Computed values

Crystal	Symmetry	Functional	Result
Mg2Pd3Hg	Cmmm	DFT (r2SCAN)	450 nm reflectance 51 %; 550 nm reflectance 57 %; 633 nm reflectance 66 %; 650 nm reflectance 68 %
CrTa2O6	C2/m	r2SCAN+U	per-atom electron population of the occupied Cr(3d) states 4.3; DOS-weighted average of E − E_VBM over occupied Cr 3d states -1.68 eV; per-atom electron population of the occupied Ta(5d) states 2.4; DOS-weighted average of E − E_VBM over occupied Ta 5d states -6.28 eV; per-atom electron population of the occupied O(2p) states 4.9; DOS-weighted average of E − E_VBM over occupied O 2p states -5.11 eV